First-principles data

When VTaGe₄ (#26) is calculated with DFT (PBEsol), the mean density of states in a window of roughly ±0.4 eV centred on E_F is 0.567 states/eV per atom.
We ran WC on LiNbO3-type MgSiO₃ (+1.2% biaxial strain in the (0001) plane) and found that its m_e* is 0.41 mₑ.